Simulation summary

| crystal | symmetry | case | method | remark | result | observed |
|---|---|---|---|---|---|---|
| GeSi3O8 | Cmmm | - | PBE | - | m<sub>h</sub>* (harmonic average over directions) 1.311 m0 | - |
| PtCs<sub>2</sub>Br<sub>3</sub>F<sub>3</sub> | #42 | - | PBEsol | doubtful | m<sub>h</sub>* (harmonic average over directions) 1.220 m0 | - |
| HfZrSnSe6 | P3m1 | - | LAK | - | m<sub>h</sub>* (harmonic average over directions) 0.327 m0 | - |
| Y<sub>4</sub>GaN<sub>5</sub> | #160 | - | optB86b-vdW | doubtful | m<sub>h</sub>* (harmonic average over directions) 6.022 m0 | - |
| MoWO<sub>6</sub> | #103 | +0.5% biaxial strain in the (001) plane | PBEsol | doubtful | m<sub>h</sub>* (harmonic average over directions) 1.807 m0 | - |
| AlBiO<sub>3</sub> | #160 | - | GLLB-SC | - | m<sub>h</sub>* (harmonic average over directions) 1.743 m0 | - |
| AlIn<sub>5</sub>As<sub>6</sub> | #115 | at 6 GPa | PBEsol | - | m<sub>h</sub>* (harmonic average over directions) 0.071 m0 | - |
| In<sub>2</sub>SeS | #187 | -1% biaxial strain in the (0001) plane | r2SCAN+rVV10 | - | m<sub>h</sub>* (harmonic average over directions) 0.303 m0; E<sub>strain</sub> 1.608 meV per atom; avg. in-plane stress (+ = tension) -0.928 GPa | - |
| cubic strontium fluoride | #225 | +1.5% biaxial strain in the (001) plane | PBE+D3(BJ) | - | m<sub>h</sub>* (harmonic average over directions) 2.258 m0; E<sub>strain</sub> 2.606 meV per atom; avg. in-plane stress (+ = tension) 1.909 GPa | - |
| Cd3SeTe2 | Imm2 | +1.5% biaxial strain in the (010) plane, other dimensions held | r2SCAN | - | m<sub>h</sub>* (harmonic average over directions) 0.213 m0; avg. in-plane stress (+ = tension) 1.402 GPa | - |
| MgHfO3 | I4/mcm | - | LDA | doubtful | m<sub>h</sub>* (harmonic average over directions) 0.828 m0 | - |
| 15R-silicon carbide | - | +0.5% uniaxial strain along [0001] | WC | - | m<sub>h</sub>* (harmonic average over directions) 0.723 m0 | unstrained SiC (4H, P63mc): hole mass = 1 m_e (300 K) |
| AlGa<sub>2</sub>InO<sub>6</sub> | #8 | +0.8% biaxial strain in the (001) plane | PBEsol | doubtful | m<sub>h</sub>* (harmonic average over directions) 1.780 m0 | - |
| Sr<sub>3</sub>Sb<sub>4</sub> | #43 | - | r2SCAN | - | m<sub>h</sub>* (harmonic average over directions) 0.776 m0 | - |
| ZrHf<sub>2</sub>GeO<sub>8</sub> | #8 | - | r2SCAN | doubtful | m<sub>h</sub>* (harmonic average over directions) 5.176 m0 | - |
| TiHfPb<sub>2</sub>O<sub>6</sub> | #99 | - | mBJ | - | m<sub>h</sub>* (harmonic average over directions) 0.657 m0 | - |
| LaLuY2O6 | Pm | -2% uniaxial strain along [010] | r2SCAN | doubtful | m<sub>h</sub>* (harmonic average over directions) 1.204 m0 | - |
| barium monoferrite (Fe<sub>2</sub>BaS<sub>4</sub>) | - | +2.4% biaxial strain in the (001) plane, other dimensions held | PBE | - | m<sub>h</sub>* (harmonic average over directions) 1.999 m0; maximum site-projected spin moment 2.646 μB; E<sub>strain</sub> 4.812 meV per atom; avg. in-plane stress (+ = tension) 1.515 GPa | - |
| Mg5ZnO6 | Cmmm | - | PBEsol | - | m<sub>h</sub>* (harmonic average over directions) 0.824 m0 | - |
| SnGeSe<sub>2</sub> | - | free-standing 2D crystal | rev-vdW-DF2 | - | m<sub>h</sub>* (harmonic average over directions) 0.248 m0 | - |
| SnZn<sub>2</sub>GeO<sub>6</sub> | #146 | - | PBE+U | - | m<sub>h</sub>* (harmonic average over directions) 2.540 m0 | - |
| HfMnCu<sub>2</sub>S<sub>4</sub> | #121 | - | PBE | not the ground state; doubtful | m<sub>h</sub>* (harmonic average over directions) 0.807 m0 | - |
| AsNbO4 | Pnna | - | PBEsol | - | m<sub>h</sub>* (harmonic average over directions) 2.695 m0; Γ-point frequency of the computational cell's topmost phonon branch 923.1 cm^-1 | - |
| AlGaP2 | P-4m2 | - | PBE | - | m<sub>h</sub>* (harmonic average over directions) 0.273 m0; Voigt–Reuss–Hill shear modulus 49.10 GPa; E<sub>VRH</sub> 122.2 GPa; C<sub>11</sub> 154.2 GPa; C<sub>12</sub> 28.25 GPa | - |